Simulation summary

At the r2SCAN level, oxygen vacancy with incorporated hydrogen near the interface between amorphous HfO2 and the amorphous SiO2 beneath it (in the amorphous SiO2, 0.8 Å away from interface 1) (remark: one site in one model; shallow levels aren't counted; the passivant doesn't stay bonded at the defect; includes a wider rearrangement of the stack) shows a most stable defect charge state with the Fermi energy at the amorphous HfO2 valence-band edge of 3 e and a stable charge state at the CBM of amorphous HfO2 of -1 e.